formula; method; remark; result
gas-phase reaction [Sc(NMe2)3]2 → 2 Sc(NMe2)3; r²SCAN-D4//PBE0-D3(BJ); not checked against measurements; ΔH_diss at 298 K 240.6 kJ/mol
the gas-phase reaction [TiH4]2 → 2 TiH4; ωB97M-V//PBE0-D3(BJ); "not checked against measurements; unsure, as CCSD(T) disagrees"; "ΔH_diss at 298 K 159.1 kJ/mol; ΔG_r at 298 K and 1 bar 120 kJ/mol; ΔG_r at 500 K and 1 bar 94 kJ/mol; ΔG_r at 700 K and 1 bar 67 kJ/mol"
gas-phase reaction Ru2Cl4(CO)6 → 2 RuCl2(CO)3; RPBE//PBE0-D3(BJ); not checked against measurements; heat of dissociation at 298 K 104.9 kJ/mol
gas-phase reaction [VF4]2 → 2 VF4; ωB97M-V//PBE0-D3(BJ); "not checked against measurements; a ground state's spin is unsure"; "ΔH_diss at 298 K 45.7 kJ/mol; ΔG_r at 298 K and 1 bar -10 kJ/mol; ΔG_r at 500 K and 1 bar -49 kJ/mol; ΔG_r at 700 K and 1 bar -85 kJ/mol"
gas-phase reaction [MoF5]2 → 2 MoF5; ωB97M(2)//PBE0-D3(BJ); "not checked against measurements; a ground state's spin is unsure"; ΔH_diss at 298 K 128.0 kJ/mol
the gas-phase reaction [Li(NEtMe)]2 → 2 Li(NEtMe); ωB97M-V//PBE0-D3(BJ); not checked against measurements; "ΔH_diss at 298 K 223.4 kJ/mol; ΔG_r at 298 K and 1 bar 169 kJ/mol; ΔG_r at 500 K and 1 bar 129 kJ/mol; ΔG_r at 700 K and 1 bar 90 kJ/mol"
gas-phase reaction [Ag(OtBu)]2 → 2 Ag(OtBu); CCSD(T)//PBE0-D3(BJ); not checked against measurements; ΔH_diss at 298 K 187.0 kJ/mol
gas-phase reaction [MoEt5]2 → 2 MoEt5; PBE0-D3(BJ); "not checked against measurements; a ground state's spin is unsure; the dimer is a loose pair"; "ΔH_diss at 298 K 29.8 kJ/mol; reaction entropy ΔS_r (298 K, 1 bar) 192 J/(mol K)"
gas-phase reaction [GaH2Cl]2 → 2 GaH2Cl; ωB97M-V//PBE0-D3(BJ); not checked against measurements; "ΔH_diss at 298 K 105.5 kJ/mol; ΔG_r at 298 K and 1 bar 58 kJ/mol; ΔG_r at 500 K and 1 bar 25 kJ/mol; ΔG_r at 700 K and 1 bar -6 kJ/mol"
gas-phase reaction Sc2Br6 → 2 ScBr3; ωB97M(2)//PBE0-D3(BJ); not checked against measurements; heat of dissociation at 298 K 200.7 kJ/mol
gas-phase reaction [Sb(OMe)3]2 → 2 Sb(OMe)3; PBE0-D3(BJ); not checked against measurements; "ΔH_diss at 298 K 58.3 kJ/mol; reaction entropy ΔS_r (298 K, 1 bar) 214 J/(mol K)"
the gas-phase reaction [AgCl]2 → 2 AgCl; r²SCAN-D4//PBE0-D3(BJ); not checked against measurements; ΔH_diss at 298 K 184.5 kJ/mol
the gas-phase reaction [Al(SMe)3]2 → 2 Al(SMe)3; PBE0-D3(BJ); not checked against measurements; "ΔH_diss at 298 K 189.6 kJ/mol; reaction entropy ΔS_r (298 K, 1 bar) 215 J/(mol K)"
gas-phase reaction [Ga(iBu)3]2 → 2 Ga(iBu)3; r²SCAN-D4//PBE0-D3(BJ); the dimer is a loose pair; ΔH_diss at 298 K 27.5 kJ/mol
gas-phase reaction [InMe2Et]2 → 2 InMe2Et; ωB97M(2)//PBE0-D3(BJ); -; ΔH_diss at 298 K 41.2 kJ/mol
the gas-phase reaction [Ga(NHtBu)3]2 → 2 Ga(NHtBu)3; ωB97M(2)//PBE0-D3(BJ); not checked against measurements; ΔH_diss at 298 K 163.1 kJ/mol
gas-phase reaction W2Br10 → 2 WBr5; ωB97M-V//PBE0-D3(BJ); "not checked against measurements; spin-orbit coupling is treated only roughly; a ground state's spin is unsure"; heat of dissociation at 298 K 57.6 kJ/mol
gas-phase reaction [In(vinyl)Cl2]2 → 2 In(vinyl)Cl2; r²SCAN-D4//PBE0-D3(BJ); not checked against measurements; ΔH_diss at 298 K 125.9 kJ/mol
the gas-phase reaction [Al(vinyl)3]2 → 2 Al(vinyl)3; ωB97M(2)//PBE0-D3(BJ); not checked against measurements; ΔH_diss at 298 K 94.3 kJ/mol
gas-phase reaction [In(tBu)3]2 → 2 In(tBu)3; ωB97M-V//PBE0-D3(BJ); the dimer is a loose pair; "ΔH_diss at 298 K 45.5 kJ/mol; ΔG_r at 298 K and 1 bar -12 kJ/mol; ΔG_r at 500 K and 1 bar -55 kJ/mol; ΔG_r at 700 K and 1 bar -98 kJ/mol"
gas-phase reaction [Sb(OiPr)3]2 → 2 Sb(OiPr)3; r²SCAN-D4//PBE0-D3(BJ); not checked against measurements; ΔH_diss at 298 K 56.2 kJ/mol
the gas-phase reaction [Hf(SH)4]2 → 2 Hf(SH)4; r²SCAN-D4//PBE0-D3(BJ); not checked against measurements; ΔH_diss at 298 K 120.5 kJ/mol
gas-phase reaction [AlFCl2]2 → 2 AlFCl2; CCSD(T)//PBE0-D3(BJ); -; ΔH_diss at 298 K 191.4 kJ/mol
gas-phase reaction [BCl2(OiPr)]2 → 2 BCl2(OiPr); r²SCAN-D4//PBE0-D3(BJ); not checked against measurements; ΔH_diss at 298 K 31.8 kJ/mol
gas-phase reaction Zr2Br8 → 2 ZrBr4; ωB97M-V//PBE0-D3(BJ); not checked against measurements; heat of dissociation at 298 K 34.4 kJ/mol
gas-phase reaction [Y(nPr)3]2 → 2 Y(nPr)3; ωB97M(2)//PBE0-D3(BJ); not checked against measurements; ΔH_diss at 298 K 199.3 kJ/mol
gas-phase reaction Nb3F15 → 3 NbF5; r²SCAN+rVV10//PBE0-D3(BJ); not checked against measurements; heat of dissociation at 298 K 188.5 kJ/mol
gas-phase reaction [LuI3]2 → 2 LuI3; CCSD(T)//PBE0-D3(BJ); not checked against measurements; ΔH_diss at 298 K 210.1 kJ/mol
gas-phase reaction [La(OH)3]2 → 2 La(OH)3; ωB97M(2)//PBE0-D3(BJ); not checked against measurements; ΔH_diss at 298 K 225.5 kJ/mol
gas-phase reaction [Ti(NHMe)4]2 → 2 Ti(NHMe)4; r²SCAN-D4//PBE0-D3(BJ); not checked against measurements; ΔH_diss at 298 K 101.2 kJ/mol
gas-phase reaction [WBr5]2 → 2 WBr5; ωB97M-V//PBE0-D3(BJ); "not checked against measurements; a ground state's spin is unsure; spin-orbit coupling is treated only roughly"; "ΔH_diss at 298 K 57.5 kJ/mol; ΔG_r at 298 K and 1 bar -3 kJ/mol; ΔG_r at 500 K and 1 bar -47 kJ/mol; ΔG_r at 700 K and 1 bar -90 kJ/mol"
gas-phase reaction [BPh3]2 → 2 BPh3; ωB97M-V//PBE0-D3(BJ); "not checked against measurements; the dimer is a loose pair"; "ΔH_diss at 298 K 59.4 kJ/mol; ΔG_r at 298 K and 1 bar 0.0 kJ/mol; ΔG_r at 500 K and 1 bar -44 kJ/mol; ΔG_r at 700 K and 1 bar -88 kJ/mol"